Calculated properties

When the reaction O-HfCl3* + H2O2 → O-HfCl2(OOH)* + HCl (co-reactant's ligand exchange; following O-H* + HfCl4 → O-HfCl3* + HCl; the grafted Hf is bonded to one O and one OH of the surface) on α-cristobalite SiO2(101) terminated by 4.9 non-geminal single silanol groups per nm² (1.63 nm² cell) is calculated with transition-state theory on r²SCAN+rVV10 (remark: this method missed its lab check on barriers; the products lie above the transition state), the log10 of the gas-surface reaction rate in s⁻¹ per free site at a reactant gas pressure of 1 Torr and 200 °C is 2.2, the log10 of the gas-surface reaction rate in s⁻¹ per free site at a reactant gas pressure of 1 Torr and 300 °C is 1.8, the log10 of the gas-surface reaction rate in s⁻¹ per free site at a reactant gas pressure of 1 Torr and 400 °C is 1.5, the common logarithm of the rate constant in s⁻¹ for the adsorbed reactant to cross the barrier at 100 °C is 1.1, the common logarithm of the rate constant in s⁻¹ for the adsorbed reactant to cross the barrier at 200 °C is 3.4 and the common logarithm of the rate constant in s⁻¹ for the adsorbed reactant to cross the barrier at 300 °C is 4.8.

When the etch step NF3(g) → 2 F (each on 1 Hf) + NF (on 1 O) (NF3 breaking its N-F bond) on a-HfO2 surface, no adsorbates (1.19 nm² cell) is calculated with transition-state theory on HSE06-D3(BJ)//r²SCAN+rVV10 (remark: not checked against measurements; one patch of a glass that a learned potential made), the log10 of the rate of passing over the activation barrier in s⁻¹ per available site, gas reactant at 1 Torr, 25 °C is 2.6, the log10 of the rate of passing over the activation barrier in s⁻¹ per available site, gas reactant at 1 Torr, 250 °C is 2.2, the log10 of the rate of passing over the activation barrier in s⁻¹ per available site, gas reactant at 1 Torr, 600 °C is 2.1, the lg(k/s⁻¹) at 25 °C, reactant already adsorbed is 6.8, the lg(k/s⁻¹) at 250 °C, reactant already adsorbed is 9.3 and the lg(k/s⁻¹) at 600 °C, reactant already adsorbed is 10.6.

We ran transition-state theory on ωB97M-V//r²SCAN+rVV10 on the reaction O-GaEt2* + H2O → O-GaEt(OH)* + C2H6 (co-reactant's ligand exchange; following O-H* + GaEt3 → O-GaEt2* + C2H6; the grafted Ga is bonded to one O and one OH of the surface) on hydroxylated β-Ga2O3(010), with 5.8 terminal OH and 5.8 bridging OH per nm² (1.37 nm² cell) (remark: r2SCAN+rVV10 missed its lab check on barriers; a higher saddle may lie on the way; a lower path may exist; the barrier may be largely the molecule's release from another site) and found that its log10 of the gas-surface reaction rate in s⁻¹ per free site at a reactant gas pressure of 1 Torr and 100 °C is -6.8, its log10 of the gas-surface reaction rate in s⁻¹ per free site at a reactant gas pressure of 1 Torr and 200 °C is -5.0, its log10 of the gas-surface reaction rate in s⁻¹ per free site at a reactant gas pressure of 1 Torr and 300 °C is -3.8, its log10 of the gas-surface reaction rate in s⁻¹ per free site at a reactant gas pressure of 1 Torr and 400 °C is -2.9, its common logarithm of the rate constant in s⁻¹ for the adsorbed reactant to cross the barrier at 100 °C is -6.5 and its common logarithm of the rate constant in s⁻¹ for the adsorbed reactant to cross the barrier at 200 °C is -2.4.

We ran transition-state theory on HSE06-D3(BJ)//r²SCAN+rVV10 on the reaction N-AlEt2* + NH3 → N-AlEt(NH2)* + C2H6 (co-reactant's ligand exchange; following N-H* + AlEt3 → N-AlEt2* + C2H6; the grafted Al is bonded to one N and two NH2 of the surface) on β-Si3N4(0001) with mixed NH2 (6.0 per nm²) and NH (6.0 per nm²) termination (1.50 nm² cell) (remark: r2SCAN+rVV10 missed its lab check on barriers; a higher saddle may lie on the way; a lower path may exist) and found that its log10 of the gas-surface reaction rate in s⁻¹ per free site at a reactant gas pressure of 1 Torr and 100 °C is -16.3, its log10 of the gas-surface reaction rate in s⁻¹ per free site at a reactant gas pressure of 1 Torr and 200 °C is -12.4, its log10 of the gas-surface reaction rate in s⁻¹ per free site at a reactant gas pressure of 1 Torr and 300 °C is -9.8, its log10 of the gas-surface reaction rate in s⁻¹ per free site at a reactant gas pressure of 1 Torr and 400 °C is -8.0, its common logarithm of the rate constant in s⁻¹ for the adsorbed reactant to cross the barrier at 100 °C is -10.3 and its common logarithm of the rate constant in s⁻¹ for the adsorbed reactant to cross the barrier at 200 °C is -5.6.

We ran transition-state theory on ωB97M-V//r²SCAN+rVV10 on the reaction Si-H* + HfCl4 → Si-Cl* + HfHCl3 (ligand's swap with surface hydrogen) on Si(100)-(2×1)-H with singly H-terminated dimer atoms (1.18 nm² cell) (remark: not checked against measurements; the products lie above the transition state) and found that its log10 of the gas-surface reaction rate in s⁻¹ per free site at a reactant gas pressure of 1 Torr and 100 °C is -9.3, its log10 of the gas-surface reaction rate in s⁻¹ per free site at a reactant gas pressure of 1 Torr and 200 °C is -7.2, its log10 of the gas-surface reaction rate in s⁻¹ per free site at a reactant gas pressure of 1 Torr and 300 °C is -5.8, its log10 of the gas-surface reaction rate in s⁻¹ per free site at a reactant gas pressure of 1 Torr and 400 °C is -4.8, its common logarithm of the rate constant in s⁻¹ for the adsorbed reactant to cross the barrier at 100 °C is -4.3 and its common logarithm of the rate constant in s⁻¹ for the adsorbed reactant to cross the barrier at 200 °C is -0.9.

When the reaction SiCl2(g) + CH3* → CH2(SiHCl2)* (insertion in a surface bond) at a surface C atom on otherwise H-covered 4H-SiC(000-1) (a neighbouring C bears H, 0.98 nm² cell) is calculated with transition-state theory on rev-vdW-DF2//r²SCAN+rVV10 (remark: not checked against measurements), the log10 of the gas-surface reaction rate in s⁻¹ per free site at a reactant gas pressure of 1 Torr and 1100 °C is -3.6, the log10 of the gas-surface reaction rate in s⁻¹ per free site at a reactant gas pressure of 1 Torr and 1350 °C is -2.7 and the log10 of the gas-surface reaction rate in s⁻¹ per free site at a reactant gas pressure of 1 Torr and 1600 °C is -1.9.

We ran transition-state theory on rev-vdW-DF2//r²SCAN+rVV10 on the reaction SiH3CH3(g) → SiH2CH3* + H* (dissociative adsorption; SiH2CH3 goes to the Ge atom and H to the Si atom) at neighbouring atoms of two dimers in one row (bare Si and bare Ge) on clean Si(001)-(2×1) (2.36 nm² cell) (remark: r2SCAN+rVV10 missed its lab check on barriers; a state with two lone dangling bonds may have a lower, spin-polarized form) and found that its log10 of the gas-surface reaction rate in s⁻¹ per free site at a reactant gas pressure of 1 Torr and 400 °C is 1.2, its log10 of the gas-surface reaction rate in s⁻¹ per free site at a reactant gas pressure of 1 Torr and 600 °C is 1.4, its log10 of the gas-surface reaction rate in s⁻¹ per free site at a reactant gas pressure of 1 Torr and 800 °C is 1.6, its log10 of the gas-surface reaction rate in s⁻¹ per free site at a reactant gas pressure of 1 Torr and 1000 °C is 1.7, its common logarithm of the rate constant in s⁻¹ for the adsorbed reactant to cross the barrier at 400 °C is 8.2 and its common logarithm of the rate constant in s⁻¹ for the adsorbed reactant to cross the barrier at 600 °C is 9.1.

We ran transition-state theory on rev-vdW-DF2//r²SCAN+rVV10 on the reaction SiH2Cl2(g) → SiHCl2* + H* (dissociative adsorption) at the two atoms of one dimer (bare Ge and bare Ge) on clean Ge(001)-(2×1) under +1.5% biaxial strain (2.64 nm² cell) (remark: r2SCAN+rVV10 missed its lab check on barriers) and found that its log10 of the gas-surface reaction rate in s⁻¹ per free site at a reactant gas pressure of 1 Torr and 300 °C is -0.7, its log10 of the gas-surface reaction rate in s⁻¹ per free site at a reactant gas pressure of 1 Torr and 400 °C is -0.4, its log10 of the gas-surface reaction rate in s⁻¹ per free site at a reactant gas pressure of 1 Torr and 500 °C is -0.2, its common logarithm of the rate constant in s⁻¹ for the adsorbed reactant to cross the barrier at 300 °C is 7.7, its common logarithm of the rate constant in s⁻¹ for the adsorbed reactant to cross the barrier at 400 °C is 8.3 and its common logarithm of the rate constant in s⁻¹ for the adsorbed reactant to cross the barrier at 500 °C is 8.8.

When the reaction SiHCl3(g) → SiHCl2* + Cl* (dissociative adsorption) at the two atoms of one dimer (bare Si and bare Si) on H-terminated Si(001)-(2×1) apart from the reaction site, with one P atom in the nearest equivalent top-layer site not bonded to the reaction site (no H on P, 2.36 nm² cell) is calculated with transition-state theory on rev-vdW-DF2//r²SCAN+rVV10 (remark: r2SCAN+rVV10 missed its lab check on barriers), the log10 of the gas-surface reaction rate in s⁻¹ per free site at a reactant gas pressure of 1 Torr and 400 °C is 2.0, the log10 of the gas-surface reaction rate in s⁻¹ per free site at a reactant gas pressure of 1 Torr and 600 °C is 1.9, the log10 of the gas-surface reaction rate in s⁻¹ per free site at a reactant gas pressure of 1 Torr and 800 °C is 1.9, the log10 of the gas-surface reaction rate in s⁻¹ per free site at a reactant gas pressure of 1 Torr and 1000 °C is 1.9, the common logarithm of the rate constant in s⁻¹ for the adsorbed reactant to cross the barrier at 400 °C is 10.4 and the common logarithm of the rate constant in s⁻¹ for the adsorbed reactant to cross the barrier at 600 °C is 10.7.

When the ligand transfer F* + HCl → Cl* + HF, which hands Cl to a top La atom (originally bonded to 9 F) on LaF3(0001) (1.33 nm² cell) is calculated with transition-state theory on RPBE//r²SCAN+rVV10 (remark: r2SCAN+rVV10 missed its lab check on barriers; the products lie above the transition state), the log10 of the rate of passing over the activation barrier in s⁻¹ per available site, gas reactant at 1 Torr, 250 °C is -0.1 and the log10 of the rate of passing over the activation barrier in s⁻¹ per available site, gas reactant at 1 Torr, 350 °C is 0.3.

When the reaction SiHCl3(g) → SiHCl2* + Cl* (dissociative adsorption) at the two atoms of one dimer (bare Ge and bare Ge) on Si0.75Ge0.25(001) 2×1 surface with spectator H adatoms away from the reaction site, its in-plane lattice fixed to that of Si (−1.0% strain) (2.36 nm² cell) is calculated with transition-state theory on HSE06-D3(BJ)//r²SCAN+rVV10 (remark: r2SCAN+rVV10 missed its lab check on barriers; one random arrangement of the alloy), the log10 of the gas-surface reaction rate in s⁻¹ per free site at a reactant gas pressure of 1 Torr and 400 °C is 1.5, the log10 of the gas-surface reaction rate in s⁻¹ per free site at a reactant gas pressure of 1 Torr and 600 °C is 1.5, the log10 of the gas-surface reaction rate in s⁻¹ per free site at a reactant gas pressure of 1 Torr and 800 °C is 1.5, the log10 of the gas-surface reaction rate in s⁻¹ per free site at a reactant gas pressure of 1 Torr and 1000 °C is 1.5, the common logarithm of the rate constant in s⁻¹ for the adsorbed reactant to cross the barrier at 400 °C is 8.8 and the common logarithm of the rate constant in s⁻¹ for the adsorbed reactant to cross the barrier at 600 °C is 9.5.

When the ligand transfer F* + HBr → Br* + HF, which hands Br to the added Al atom (originally bonded to 5 F) on α-AlF3(01-12) with a single AlF3 ad-unit (1.92 nm² cell) is calculated with transition-state theory on ωB97M-V//r²SCAN+rVV10 (remark: r2SCAN+rVV10 missed its lab check on barriers; the barrier may be largely the molecule's release from another site), the log10 of the rate of passing over the activation barrier in s⁻¹ per available site, gas reactant at 1 Torr, 150 °C is -6.3, the log10 of the rate of passing over the activation barrier in s⁻¹ per available site, gas reactant at 1 Torr, 250 °C is -4.6, the log10 of the rate of passing over the activation barrier in s⁻¹ per available site, gas reactant at 1 Torr, 350 °C is -3.4, the lg(k/s⁻¹) at 150 °C, reactant already adsorbed is -4.9, the lg(k/s⁻¹) at 250 °C, reactant already adsorbed is -1.4 and the lg(k/s⁻¹) at 350 °C, reactant already adsorbed is 1.0.

When the reaction O-SiH2(NHtBu)* + H2O → O-SiH2(OH)* + tBuNH2 (co-reactant's ligand exchange; following O-H* + SiH2(NHtBu)2 → O-SiH2(NHtBu)* + tBuNH2; the grafted Si is bonded to one O of the surface) on amorphous InGaZnO4 with 6.9 OH per nm² (1.16 nm² cell) is calculated with transition-state theory on ωB97M-V//r²SCAN+rVV10 (remark: r2SCAN+rVV10 missed its lab check on barriers; one patch of a glass that a learned potential made), the log10 of the gas-surface reaction rate in s⁻¹ per free site at a reactant gas pressure of 1 Torr and 100 °C is 1.9, the log10 of the gas-surface reaction rate in s⁻¹ per free site at a reactant gas pressure of 1 Torr and 200 °C is 1.8, the log10 of the gas-surface reaction rate in s⁻¹ per free site at a reactant gas pressure of 1 Torr and 300 °C is 1.7, the log10 of the gas-surface reaction rate in s⁻¹ per free site at a reactant gas pressure of 1 Torr and 400 °C is 1.6, the common logarithm of the rate constant in s⁻¹ for the adsorbed reactant to cross the barrier at 100 °C is 5.2 and the common logarithm of the rate constant in s⁻¹ for the adsorbed reactant to cross the barrier at 200 °C is 6.7.

When the reaction SiH4(g) → SiH3* + H* (dissociative adsorption) at the two atoms of one dimer (bare Ge and bare Ge) on clean Ge0.875Sn0.125(001)-2×1, strained to the lattice of Ge (−1.9%) (2.56 nm² cell) is calculated with transition-state theory on RPBE//r²SCAN+rVV10 (remark: r2SCAN+rVV10 missed its lab check on barriers; one random arrangement of the alloy), the log10 of the gas-surface reaction rate in s⁻¹ per free site at a reactant gas pressure of 1 Torr and 300 °C is -4.3, the log10 of the gas-surface reaction rate in s⁻¹ per free site at a reactant gas pressure of 1 Torr and 400 °C is -3.2 and the log10 of the gas-surface reaction rate in s⁻¹ per free site at a reactant gas pressure of 1 Torr and 500 °C is -2.3.

We ran transition-state theory on r²SCAN+rVV10 on the reaction NH3(g) + CH3* → NH2* + CH4(g) (exchange with a surface group; the molecule's H atom bonds to the surface group's C atom, and the rest of the molecule stays on the surface) at a surface B atom next to Ga on GaN(0001) with H background coverage around the reaction site (H on three top atoms in four, a neighbouring Ga bears H, 1.05 nm² cell) (remark: not checked against measurements) and found that its log10 of the gas-surface reaction rate in s⁻¹ per free site at a reactant gas pressure of 1 Torr and 700 °C is 2.6, its log10 of the gas-surface reaction rate in s⁻¹ per free site at a reactant gas pressure of 1 Torr and 900 °C is 2.6, its log10 of the gas-surface reaction rate in s⁻¹ per free site at a reactant gas pressure of 1 Torr and 1100 °C is 2.7, its common logarithm of the rate constant in s⁻¹ for the adsorbed reactant to cross the barrier at 700 °C is 3.7, its common logarithm of the rate constant in s⁻¹ for the adsorbed reactant to cross the barrier at 900 °C is 5.4 and its common logarithm of the rate constant in s⁻¹ for the adsorbed reactant to cross the barrier at 1100 °C is 6.5.